Simulation summary

tetragonal Cu1 O2 Sn1 in P4mm, sheet, number of layers: 2 | PBE+D3(BJ) | nearest-neighbor distance averaged over all atoms: 2.025 Å | height difference Δz between the highest and lowest atoms: 5.924 Å
orthorhombic Ga2 In1 P3(0 1 0) surface in Imm2, 17.7 Å slab | PBEsol | nearest-neighbor distance averaged over all atoms: 2.372 Å | extent of the slab's atomic coordinates along the surface normal: 16.41 Å | smallest interatomic separation: 2.323 Å